First-principles data

Within rev-vdW-DF2, the band of the antisymmetric Mo-Cl stretch of Cl bonded to Mo (one mode per cell) at the reacting site after the step O-MoCl4* + H2S → O-MoCl3(SH)* + HCl (earlier: MoCl5 binds at O-H and loses Cl as HCl) on α-cristobalite SiO2(101) with 4.9 single silanols per nm² (1.6 nm² cell) (remark: the product may have lower forms) is found to have an average length of the stretching bonds of 2.297 Å.